crystal	space group	case	theory	volume [Å³ per atom]
ordered AlAs₀.₂₅P₀.₇₅	P4̄3m	+0.75% biaxial strain in the (111) plane	MACE-MPA-0 (machine-learned potential)	21.5
ordered Mg₀.₅Zn₀.₅O	P4/mmm	-1.5% biaxial strain in the (100) plane	rigid-ion Morse (force field)	9.1